First-principles data

r2SCAN gives Mg on Si's site next to interstitial F in 4H-SiC (P63mc) (4H polytype, charge 0, Cs symmetry, local vibrational mode: the 5th highest of 6, mostly of atoms other than the defect's F and Mg, in a phonon gap) (remark: its lab check passed, but had no case like this) a change in harmonic vibrational frequency when carbon-13 replaces one carbon-12 atom 2.29 Å from the defect's magnesium of -18.6 cm-1. r2SCAN predicts that Al on Ga's site next to B on Ga's site in wurtzite GaN (P63mc) (charge +1, Cs symmetry, local vibrational mode: the 7th highest of 10 found about its light atoms, in a phonon gap) (remark: its lab check passed, but had no case like this; further local modes may be missing) has a harmonic vibrational frequency shift on substituting ¹⁰B for the defect's ¹¹B of 3.1 cm-1.